First-principles data

monoclinic In4Se3S2 [C2/m] by PET-OMat-S (machine-learned potential) (remark: without LO-TO splitting) => ω_max(Γ) 232 1/cm
monoclinic MgBe3Ge4P8 [C2], under biaxial strain of -0.75% in the (001) plane by HSE06 hybrid DFT => cell volume per atom 18 Å³/atom